compound; space group; system; method; remark; electron affinity χ [eV]
(100) ordered AlP0.4As0.6 surface; C2, no. 5; d_slab = 8.8 Å; vdW-DF-cx; -; 4.65
(001) scheelite-type lithium scandium tetrafluoride surface; -; d_slab = 7.5 Å; HSE12s; -; 2.17
(110) ordered Cd0.5Zn0.5S surface; Pmn21, no. 31; d_slab = 6.8 Å; GGA-PBEsol; -; 4.06
RbIF; -; thin film exposing the (101) face, roughly 8 angstroms thick, using the ordered phase's crystallographic axes; LDA; -; 2.97
SrAlSiH; P3m1; (11-20) surface, 4.2 Å film; r²SCAN; -; 3.08
TlCO2H; Pnna; (001) surface, 5.8 Å film; HSE; -; 3.14
CuMnBiSe3; P21/m; (100) surface, 15.1 Å film; HSE; not the ground state; 4.13
AlTiTaO6; P42nm; (100) surface, 9.2 Å film; HSE; -; 4.78